* the aqueous cleavage of the Si-As bond of SiH2(OH)-AsH2 (a cluster model of arsenic-doped silicon) by F⁻, 3 further explicit waters, etchant at 1 mol/L, associative path: ωB97M-V/SMD//B3LYP-D4 (remark: this method missed its lab check) Gibbs energy of the reactant complex relative to the separated reactants (25 °C) 22.3 kJ/mol, Gibbs energy of the first transition state relative to the separated reactants (Si-F forms, 25 °C) 43.2 kJ/mol, Gibbs energy of the first intermediate relative to the separated reactants (adduct, 25 °C) 25.4 kJ/mol, Gibbs energy of the second transition state relative to the separated reactants (Si-As breaks, 25 °C) 30.5 kJ/mol, Gibbs energy of the second intermediate relative to the separated reactants (with the bond broken and a new group on the center, 25 °C) 21.0 kJ/mol, Gibbs energy of the third transition state relative to the separated reactants (H transfer, 25 °C) 25.1 kJ/mol
* PbZrO3 (space group Pbam), Y on Pb's site, on the 4h site with 8 O neighbours at a mean 2.73 Å: r2SCAN with HSE06 band edges (remark: the carriers may be the host's own; a further charge may be stable; this method missed its lab check) highest stable charge 1 e
* gaseous TaF3⁻, doublet, anion of: tantalum trifluoride: ωB97X-D3(BJ) zero-point energy 0.128 eV
* amorphous In-Ga-Zn oxide (In:Ga:Zn = 3:1:2), O atom (of a hydroxyl; neighbours In at 2.32 Å (which has 6 O), In at 2.34 Å (6 O), In at 2.36 Å (6 O); H at 0.972 Å; 0.97 Å from the defect) at interstitial H (charge +1; as a hydroxyl; nearest metals In at 2.6 Å, In at 2.6 Å, In at 2.7 Å, In at 3.1 Å and In at 3.3 Å): r2SCAN (remark: not checked against measurements; a learned potential made the glass; without the cell's charged background, about 0.2 eV higher per unit of positive charge; with the core hole its sign may differ) initial-state O 1s binding-energy shift (relative to its element's mean in the defect-free film) 1.24 eV, initial-state O 1s binding-energy shift (relative to the same atom without the defect) 1.70 eV
* InGaZnO4 (amorphous, low density, 4.75 g/cm³), O atom (bonded to 3 In and 1 Zn; 3.59 Å from the defect) at interstitial H (charge -1; as a hydroxyl; nearest metals Ga at 2.5 Å, Zn at 2.5 Å, Ga at 2.9 Å, Zn at 2.9 Å and Zn at 3.2 Å): r2SCAN (remark: such values missed their lab check; a learned potential made the glass; metals trap two of the electrons, and in HSE06 such forms are almost never as stable as charge +1; includes a lasting rearrangement of the glass; the sign means little, as η is near 1) quadrupole coupling C_Q of ¹⁷O 3.13 MHz, field-gradient asymmetry η 0.95
* α-cristobalite SiO2(101) terminated by 4.9 non-geminal single silanol groups per nm², reaction O-SiH3* + O3 → O-SiH2(OOOH)* (oxidant's insertion; following O-H* + SiH3(NiPr2) → O-SiH3* + HNiPr2; the grafted Si is bonded to one O of the surface), surface supercell of 1.63 nm²: HSE06-D3(BJ)//r2SCAN+rVV10 (remark: not checked against measurements) adsorption energy before reaction (negative if bound) -0.22 eV, reaction energy (from the separated reactants to the product) -3.96 eV
* amorphous Si2N2O substrate exposing 1.7 NH2, 3.4 OH and 3.4 NH sites per square nanometer, reaction O-H* + MoO2Cl2 → O-MoO2Cl* + HCl at a full inhibitor layer of (dimethylamino)trimethylsilane (bound by SiMe3(NMe2) + H* → SiC3H9* + C2H7N; 2.5 per nm²), less one molecule per cell,, supercell area of 1.18 nm²: HSE06-D3(BJ)//r2SCAN+rVV10 (remark: not checked against measurements; its edge-sharing tetrahedra may be unusually reactive; one patch of a glass that a learned potential made; the slab has a lower form) transition-state energy (relative to the separated reactants) -0.74 eV, activation barrier (from the adsorbed state) 0.52 eV, reaction energy (from the separated reactants to the separated products) -0.55 eV
* B-Nb2O5 (space group #15), Mo interstitial: G0W0@r2SCAN + r2SCAN relaxation energies (remark: a lower state may be missing; less sure for a partly filled d or f shell; the host's gap is unsure; not converged with the cell's size; not checked against measurements) transition level above valence band (+1/0) 3.24 eV